a-SiO2 with a surface OH coverage of 4.1 per nm², reaction [C2F3O2]* + Hf(NMe2)4 → NMe2* + [C2F3O2]Hf(NMe2)3 (Hf(NMe2)4 = tetrakis(dimethylamido)hafnium) at a full inhibitor layer of CF3COOH (bound by CF3COOH + OH* → C2O2F3* + H2O; 3.4 per nm²), 1.45 nm² cell; rev-vdW-DF2//r²SCAN+rVV10 (remark: not checked against measurements; a higher saddle may lie on the way; from a constrained structure, not a true saddle; one patch of a glass that a learned potential made; the slab has a lower form); transition-state energy (relative to the separated reactants): -0.29 eV
a-HfO2 with a surface OH coverage of 6.7 per nm², reaction O-[C3H9Si]* + HfCp2Me2 → O-Hf(C5H5)2Me* + [C3H9Si]Me (HfCp2Me2 = bis(cyclopentadienyl)dimethylhafnium) at a full inhibitor layer of (dimethylamino)trimethylsilane (bound by SiMe3(NMe2) + H* → SiC3H9* + C2H7N; 2.5 per nm²), 1.19 nm² cell; HSE06-D3(BJ)//r²SCAN+rVV10 (remark: not checked against measurements; from a constrained structure, not a true saddle; one patch of a glass that a learned potential made); transition-state energy (relative to the separated reactants): 3.00 eV; activation barrier (from the adsorbed state): 3.87 eV
a-Al2O3 with a surface OH coverage of 7.2 per nm², reaction O-H* + AlMe3 → O-AlMe2* + CH4 (AlMe3 = trimethylaluminium) at a full inhibitor layer of bis(dimethylamino)dimethylsilane (bound by SiMe2(NMe2)2 + H* → SiC4H12N* + C2H7N; 1.8 per nm²), 1.11 nm² cell; r²SCAN+rVV10 (remark: not checked against measurements; one patch of a glass that a learned potential made; the slab has a lower form); transition-state energy (relative to the separated reactants): -0.61 eV; activation barrier (from the adsorbed state): 1.09 eV; shift of the transition-state energy by the inhibitor (inhibited less uninhibited surface, each at its best site): 0.92 eV; reaction energy (from the separated reactants to the adsorbed products): -2.63 eV; reaction energy (from the separated reactants to the separated products): -2.41 eV
amorphous Si3N4 with 4.3 NH2 and 4.3 NH per nm², reaction N-H* + Ti(NMe2)4 → N-Ti(NMe2)3* + HNMe2 (Ti(NMe2)4 = tetrakis(dimethylamido)titanium) at a full inhibitor layer of acetylacetone (enol) (bound by Hacac + NH2* → C5H7O2* + NH3; 3.4 per nm²), 1.16 nm² cell; r²SCAN+rVV10 (remark: not checked against measurements; from a constrained structure, not a true saddle; its edge-sharing tetrahedra may be unusually reactive; one patch of a glass that a learned potential made; the slab has a lower form); transition-state energy (relative to the separated reactants): 6.24 eV; activation barrier (from the adsorbed state): 6.97 eV; shift of the transition-state energy by the inhibitor (inhibited less uninhibited surface, each at its best site): 6.64 eV
bare Ru(0001), reaction [C3H7O]* + HfCl4 → Cl* + [C3H7O]HfCl3* at a full inhibitor layer of isopropanol (bound by iPrOH → C3H7O* + ½ H2; 3.8 per nm²), less one molecule per cell,, 1.57 nm² cell; rev-vdW-DF2//r²SCAN+rVV10 (remark: not checked against measurements; a higher saddle may lie on the way; an unconfirmed saddle); transition-state energy (relative to the separated reactants): -2.73 eV; activation barrier (from the adsorbed state): 0.20 eV
clean (110) surface of tungsten, reaction MoCl5 → MoCl4* + Cl* at a full inhibitor layer of diethyl sulfide (bound by Et2S → C2H5S* + C2H5*; 2.7 per nm²), 1.48 nm² cell; r²SCAN+rVV10 (remark: not checked against measurements; from a constrained structure, not a true saddle; the inhibitors move aside, over an unknown barrier); transition-state energy (relative to the separated reactants): -3.31 eV; activation barrier (from the adsorbed state): 0.66 eV; shift of the transition-state energy by the inhibitor (inhibited less uninhibited surface, each at its best site): 3.45 eV